Simulation summary

## amorphous multicomponent oxide with In, Ga and Zn cations in a mole ratio of 1:3:2, O atom (bonded to 1 In and 2 Ga; 2.64 Å from the defect) at an O vacancy holding one H (charge +1; as H on metal; the missing O was bonded to 1 In, 1 Ga and 2 Zn; nearest metals Ga at 1.8 Å, Zn at 1.9 Å, In at 2.4 Å, Zn at 2.6 Å and Ga at 3.6 Å)
LAK on r2SCAN geometries results
remark: such values missed their lab check; a learned potential made the glass
electric quadrupole coupling constant C_Q of the O-17 nucleus: 5.30 MHz